First-principles data

| Crystal | Case | Method | Remark | Result |
|---|---|---|---|---|
| amorphous In-Ga-O with In:Ga = 2:1 | O atom (bonded to 3 In and 1 Ga; 3.33 Å from the defect) at interstitial H (charge -1; as H on metal; nearest metals In at 1.9 Å, In at 2.0 Å, In at 2.3 Å, Ga at 3.2 Å and In at 3.3 Å) | LAK on r2SCAN geometries | such values missed their lab check; a learned potential made the glass; usually not the lowest form at this charge | ¹⁷O quadrupolar coupling constant C_Q -2.44 MHz |
| amorphous In2O3 | O atom (bonded to 4 In; 2.30 Å from the defect) at an O vacancy (charge +2; the missing O was bonded to 4 In; nearest metals In at 2.1 Å, In at 2.1 Å, In at 2.6 Å, In at 3.0 Å and In at 3.5 Å) | r2SCAN | such values missed their lab check; a learned potential made the glass | ¹⁷O quadrupolar coupling constant C_Q 2.98 MHz; ηQ 0.30 |
| non-crystalline In–Ga–Zn oxide with [In]:[Ga]:[Zn] = 3:1:1 | O atom (bonded to 3 In and 1 Ga; 3.29 Å from the defect) at an O vacancy (charge +2; the missing O was bonded to 2 In and 1 Ga; nearest metals Ga at 2.1 Å, In at 2.2 Å, In at 2.3 Å, In at 3.2 Å and Zn at 3.3 Å) | r2SCAN | such values missed their lab check; a learned potential made the glass; includes a lasting rearrangement of the glass | ¹⁷O quadrupolar coupling constant C_Q 2.80 MHz; ηQ 0.59 |
| amorphous In-Ga-Zn oxide (In:Ga:Zn = 1:1:2) | O atom (bonded to 1 In, 1 Ga and 2 Zn; 2.43 Å from the defect) at interstitial H (charge -1; as H on metal; nearest metals Ga at 1.7 Å, In at 1.9 Å, Zn at 2.8 Å, Zn at 2.9 Å and Zn at 3.2 Å) | r2SCAN | such values missed their lab check; a learned potential made the glass; usually not the lowest form at this charge | ¹⁷O quadrupolar coupling constant C_Q 2.59 MHz; ηQ 0.75 |
| non-crystalline In–Ga–Zn oxide with [In]:[Ga]:[Zn] = 3:2:1 | O atom (bonded to 2 In and 1 Ga at 1.88 to 2.15 Å), defect-free, melt-quenched sample 5 | HSE06 on r2SCAN geometries | such values missed their lab check; a learned potential made the glass | ¹⁷O quadrupolar coupling constant C_Q 5.89 MHz |
| amorphous In-Ga-O with In:Ga = 1:1 | O atom (bonded to 3 In and 1 Ga; 2.65 Å from the defect) at an O vacancy (charge 0; the missing O was bonded to 3 In and 1 Ga; nearest metals In at 1.7 Å, Ga at 1.8 Å, In at 2.2 Å, In at 2.6 Å and Ga at 3.0 Å) | r2SCAN | such values missed their lab check; a learned potential made the glass | ¹⁷O quadrupolar coupling constant C_Q 2.33 MHz; ηQ 0.84 |
| amorphous In-Zn-O with In:Zn = 2:1 | O atom (bonded to 2 In and 2 Zn; 3.91 Å from the defect) at interstitial H (charge -1; as a hydroxyl; nearest metals In at 2.2 Å, In at 2.5 Å, Zn at 2.5 Å, In at 2.9 Å and Zn at 3.2 Å) | HSE06 on r2SCAN geometries | such values missed their lab check; a learned potential made the glass; it may ionize in a larger cell; metals trap two of the electrons, and in HSE06 such forms are almost never as stable as charge +1 | ¹⁷O quadrupolar coupling constant C_Q -1.22 MHz |
| amorphous Ga-Zn-O with Ga:Zn = 1:1 | O atom (bonded to 2 Ga and 1 Zn; 2.80 Å from the defect) at an O vacancy holding two H (charge 0; as two H on metals; the missing O was bonded to 1 Ga and 2 Zn; nearest metals Ga at 1.8 Å, Zn at 2.0 Å, Zn at 2.1 Å, Zn at 2.8 Å and Zn at 3.7 Å) | LAK on r2SCAN geometries | such values missed their lab check; a learned potential made the glass | ¹⁷O quadrupolar coupling constant C_Q 4.13 MHz |
| amorphous In-Ga-O with In:Ga = 1:5 | O atom (neighbours Ga at 1.82 Å (which has 4 O), Ga at 1.85 Å (4 O), Ga at 1.91 Å (4 O); 2.44 Å from the defect) at an O vacancy (charge +2; the missing O was bonded to 3 Ga; nearest metals Ga at 2.1 Å, Ga at 2.4 Å, Ga at 3.0 Å, Ga at 3.1 Å and Ga at 3.6 Å) | r2SCAN | such values missed their lab check; a learned potential made the glass; includes a lasting rearrangement of the glass | ¹⁷O quadrupolar coupling constant C_Q 5.87 MHz; ηQ 0.15 |
| amorphous In-Ga-Zn oxide (In:Ga:Zn = 4:1:1) | O atom (bonded to 1 In, 1 Ga and 1 Zn; to 2 In, 1 Ga and 1 Zn without the defect; 1.93 Å from the defect) at an O vacancy with one H 3.2 Å away (charge -1; as H on metal; the missing O was bonded to 2 In, 1 Ga and 1 Zn; the metals nearest to the vacant site are Ga at 1.5 Å, In at 1.9 Å, In at 2.1 Å, Ga at 3.7 Å and In at 3.8 Å) | HSE06 on r2SCAN geometries | such values missed their lab check; a learned potential made the glass; it may ionize in a larger cell; metals trap two of the electrons, and in HSE06 such forms are almost never as stable as charge +1; includes a lasting rearrangement of the glass | ¹⁷O quadrupolar coupling constant C_Q 5.90 MHz |
| amorphous In-Ga-O with In:Ga = 1:2 | O atom (bonded to 3 Ga; 3.86 Å from the defect) at an O vacancy (charge +2; the missing O was bonded to 1 In and 2 Ga; nearest metals Ga at 2.4 Å, In at 2.5 Å, Ga at 2.5 Å, In at 3.1 Å and Ga at 3.6 Å) | LAK on r2SCAN geometries | such values missed their lab check; a learned potential made the glass; includes a lasting rearrangement of the glass | ¹⁷O quadrupolar coupling constant C_Q 5.41 MHz |
| amorphous In-Ga oxide (In:Ga = 3:1) | O atom (bonded to 2 In and 1 Ga; 2.44 Å from the defect) (the lower in coupling of 2 such) at interstitial H (charge -1; as H on metal; nearest metals In at 2.0 Å, In at 2.1 Å, In at 2.1 Å, In at 2.4 Å and In at 4.0 Å) | HSE06 on r2SCAN geometries | such values missed their lab check; a learned potential made the glass; usually not the lowest form at this charge | ¹⁷O quadrupolar coupling constant C_Q 5.05 MHz |
| amorphous Ga-Zn-O with Ga:Zn = 5:1 | O atom (bonded to 3 Ga; 3.31 Å from the defect) at interstitial H (charge +1; as a hydroxyl; nearest metals Ga at 2.3 Å, Ga at 2.3 Å, Ga at 2.5 Å, Ga at 3.3 Å and Ga at 3.3 Å) | LAK on r2SCAN geometries | such values missed their lab check; a learned potential made the glass | ¹⁷O quadrupolar coupling constant C_Q 4.33 MHz |
| low-density amorphous InGaZnO₄ (5.53 g/cm³) | O atom (bonded to 2 In and 1 Zn; 3.93 Å from the defect) at an O vacancy with one H 2.2 Å away (charge -1; as H on metal; the missing O was bonded to 2 In and 1 Ga; the metals nearest to the vacant site are In at 1.4 Å, In at 1.9 Å, Ga at 2.9 Å, Zn at 3.0 Å and Ga at 3.1 Å) | HSE06 on r2SCAN geometries | such values missed their lab check; a learned potential made the glass; it may ionize in a larger cell; metals trap two of the electrons, and in HSE06 such forms are almost never as stable as charge +1 | ¹⁷O quadrupolar coupling constant C_Q 4.30 MHz |
| non-crystalline In–Ga–Zn oxide with [In]:[Ga]:[Zn] = 1:4:1 | O atom (bonded to 3 Ga and 1 Zn at 1.95 to 2.02 Å), defect-free, melt-quenched sample 6 | r2SCAN | such values missed their lab check; a learned potential made the glass | ¹⁷O quadrupolar coupling constant C_Q -1.96 MHz; ηQ 0.81 |
| amorphous In-Zn-O with In:Zn = 1:2 | O atom (bonded to 2 In and 1 Zn at 1.88 to 2.05 Å), defect-free, melt-quenched sample 4 | HSE06 on r2SCAN geometries | such values missed their lab check; a learned potential made the glass | ¹⁷O quadrupolar coupling constant C_Q 4.63 MHz |
| amorphous In-Zn-O with In:Zn = 1:1 | O atom (bonded to 1 In and 3 Zn; 3.61 Å from the defect) at interstitial H (charge -1; as a hydroxyl; nearest metals Zn at 2.5 Å, Zn at 2.6 Å, Zn at 2.7 Å, In at 2.9 Å and Zn at 3.2 Å) | HSE06 on r2SCAN geometries | such values missed their lab check; a learned potential made the glass; it may ionize in a larger cell; metals trap two of the electrons, and in HSE06 such forms are almost never as stable as charge +1 | ¹⁷O quadrupolar coupling constant C_Q 3.56 MHz |
| non-crystalline In–Ga–Zn oxide with [In]:[Ga]:[Zn] = 1:2:1 | O atom (bonded to 2 Ga and 1 Zn; 3.41 Å from the defect) at an O vacancy with one H 3.9 Å away (charge -1; as H on metal; the missing O was bonded to 1 In and 2 Ga; the metals nearest to the vacant site are In at 1.4 Å, Ga at 1.7 Å, Zn at 2.2 Å, Ga at 2.8 Å and Zn at 3.6 Å) | LAK on r2SCAN geometries | such values missed their lab check; a learned potential made the glass; metals trap two of the electrons, and in HSE06 such forms are almost never as stable as charge +1 | ¹⁷O quadrupolar coupling constant C_Q 4.55 MHz |
| amorphous Ga-Zn-O with Ga:Zn = 2:1 | O atom (bonded to 2 Ga and 2 Zn; 3.65 Å from the defect) at interstitial H (charge -1; as H on metal; nearest metals Ga at 1.6 Å, Ga at 2.7 Å, Zn at 2.8 Å, Zn at 3.0 Å and Ga at 3.0 Å) | HSE06 on r2SCAN geometries | such values missed their lab check; a learned potential made the glass; usually not the lowest form at this charge; includes a lasting rearrangement of the glass; the sign means little, as η is near 1 | ¹⁷O quadrupolar coupling constant C_Q 3.54 MHz |
| non-crystalline In–Ga–Zn oxide with [In]:[Ga]:[Zn] = 1:3:6 | O atom (bonded to 3 Zn at 1.86 to 1.89 Å), defect-free, melt-quenched sample 7 | r2SCAN | such values missed their lab check; a learned potential made the glass | ¹⁷O quadrupolar coupling constant C_Q 4.38 MHz; ηQ 0.09 |
| amorphous Ga-Zn-O with Ga:Zn = 1:2 | O atom (bonded to 4 Zn; 3.67 Å from the defect) at an O vacancy holding one H (charge -1; as H on metal; the missing O was bonded to 1 Ga and 2 Zn; nearest metals Zn at 1.4 Å, Ga at 1.6 Å, Zn at 2.3 Å, Zn at 3.2 Å and Zn at 3.3 Å) | r2SCAN | such values missed their lab check; a learned potential made the glass; metals trap two of the electrons, and in HSE06 such forms are almost never as stable as charge +1 | ¹⁷O quadrupolar coupling constant C_Q 4.02 MHz; ηQ 0.38 |
| non-crystalline In–Ga–Zn oxide with [In]:[Ga]:[Zn] = 2:3:1 | O atom (bonded to 2 In, 1 Ga and 1 Zn; 2.56 Å from the defect) at an O vacancy with one H 5.5 Å away (charge +1; as H on metal; the missing O was bonded to 1 In and 2 Ga; the metals nearest to the vacant site are Ga at 1.8 Å, Ga at 2.1 Å, In at 2.3 Å, Ga at 2.8 Å and Ga at 3.3 Å) | r2SCAN | such values missed their lab check; a learned potential made the glass | ¹⁷O quadrupolar coupling constant C_Q 1.75 MHz; ηQ 0.89 |
| non-crystalline In–Ga–Zn oxide with [In]:[Ga]:[Zn] = 2:1:3 | O atom (bonded to 1 In, 1 Ga and 2 Zn; 2.64 Å from the defect) at an O vacancy holding one H (charge -1; as H on metal; the missing O was bonded to 2 In and 1 Ga; nearest metals In at 1.9 Å, Ga at 1.9 Å, In at 2.4 Å, Zn at 2.6 Å and Zn at 3.3 Å) | r2SCAN | such values missed their lab check; a learned potential made the glass; it may ionize in a larger cell; metals trap two of the electrons, and in HSE06 such forms are almost never as stable as charge +1; the sign means little, as η is near 1 | ¹⁷O quadrupolar coupling constant C_Q 3.76 MHz; ηQ 0.97 |
| amorphous Ga2O3 | O atom (bonded to 3 Ga; 3.93 Å from the defect) at interstitial H (charge +1; as a hydroxyl; nearest metals Ga at 2.4 Å, Ga at 2.4 Å, Ga at 2.6 Å, Ga at 2.7 Å and Ga at 3.4 Å) | LAK on r2SCAN geometries | such values missed their lab check; a learned potential made the glass | ¹⁷O quadrupolar coupling constant C_Q 5.59 MHz |
| amorphous In-Zn-O with In:Zn = 5:1 | O atom (bonded to 3 In and 1 Zn; 2.93 Å from the defect) at an O vacancy holding two H (charge +2; as one H on metal and a hydroxyl; the missing O was bonded to 3 In; nearest metals In at 2.0 Å, In at 2.3 Å, In at 2.7 Å, Zn at 2.8 Å and In at 3.5 Å) | r2SCAN | such values missed their lab check; a learned potential made the glass | ¹⁷O quadrupolar coupling constant C_Q 1.17 MHz; ηQ 0.25 |
| amorphous Ga-Zn oxide (Ga:Zn = 1:5) | O atom (bonded to 1 Ga and 3 Zn; to 3 Zn without the defect; 3.78 Å from the defect) at interstitial H (charge -1; as a hydroxyl; nearest metals Zn at 2.4 Å, Zn at 2.5 Å, Zn at 2.6 Å, Zn at 2.6 Å and Zn at 2.8 Å) | r2SCAN | such values missed their lab check; a learned potential made the glass; it may ionize in a larger cell; metals trap two of the electrons, and in HSE06 such forms are almost never as stable as charge +1; includes a lasting rearrangement of the glass | ¹⁷O quadrupolar coupling constant C_Q -2.53 MHz; ηQ 0.60 |
| non-crystalline In–Ga–Zn oxide with [In]:[Ga]:[Zn] = 1:1:4 | O atom (bonded to 2 Ga and 2 Zn at 1.84 to 2.25 Å), defect-free, melt-quenched sample 6 | HSE06 on r2SCAN geometries | such values missed their lab check; a learned potential made the glass | ¹⁷O quadrupolar coupling constant C_Q -3.99 MHz |